Computed values

## high-k/metal gate stack of HfN over 2.5 nm HfO2 over 0.5 nm SiO2 with 3 C incorporated in the oxygen plane and 2 W in the contact plane
VASP (PBE) results
threshold voltage (Vt): 0.369 V
log₁₀ J_g: -6.29 A/cm²
channel carrier density n_s: 5.13 10¹²/cm²
effective work function (EWF): 4.57 eV

## TiC metal gate on 2.5 nm HfO2 over a 0.7 nm SiO2 interfacial layer (3 N incorporated in the O plane, 2 Al and 2 Ga in the contact plane)
VASP (PBE) results
threshold voltage (Vt): 0.607 V
log₁₀ J_g: -9.07 A/cm²
effective work function (EWF): 4.82 eV

## WC/HfO2 (2.2 nm)/SiO2 (0.5 nm) with 1 C and 2 N in the oxygen plane
Our DFT code (PBE) results
threshold voltage (Vt): 0.250 V
log₁₀ J_g: -4.29 A/cm²
channel carrier density n_s: 7.64 10¹²/cm²
effective work function (EWF): 4.45 eV
ideal work of separation: 7.17 J/m^2

## high-k/metal gate stack of TiN over 2.65 nm HfO2 over 0.4 nm SiO2 with 2 N incorporated in the oxygen plane and 4 Ir in the contact plane
Our DFT code (PBE) results
threshold voltage (Vt): 0.417 V
log₁₀ J_g: -6.67 A/cm²
channel carrier density n_s: 4.61 10¹²/cm²
effective work function (EWF): 4.62 eV
ideal work of separation: 4.05 J/m^2

## TaC on 2.5 nm HfO2 and 0.5 nm SiO2, oxygen plane with 3 N, contact plane with 4 Ir
VASP (PBE) results
threshold voltage (Vt): 0.496 V
log₁₀ J_g: -7.04 A/cm²
effective work function (EWF): 4.70 eV

## MoC-gated HfO2/SiO2 stack (t_HfO2 = 1.8 nm, t_SiO2 = 0.7 nm, Al ×1 and Ti ×1 in cap plane, V_O ×3 in O plane, vacancy ×4 in contact plane)
Our DFT code (PBE) results
threshold voltage (Vt): 1.06 V
log₁₀ J_g: -12.3 A/cm²
channel carrier density n_s: 7.73e-07 10¹²/cm²
effective work function (EWF): 5.26 eV
ideal work of separation: 6.94 J/m^2

## high-k/metal gate stack of NbN over 1.9 nm HfO2 over 0.7 nm SiO2 with 3 N incorporated in the oxygen plane and 4 Ga in the contact plane
Our DFT code (LDA) results
threshold voltage (Vt): -0.344 V
log₁₀ J_g: -1.56 A/cm²
effective work function (EWF): 3.86 eV
ideal work of separation: 5.56 J/m^2

## ZrN-gated HfO2/SiO2 bilayer (2.3 nm/0.7 nm) containing 2 cap-plane Al and 1 second-plane O atoms plus 3 oxygen-plane and 4 contact-plane vacancies
drift-diffusion with the PBEsol barrier (HSE06 oxide band edges) results
threshold voltage (Vt): 0.570 V
channel carrier density n_s: 1.62 10¹²/cm²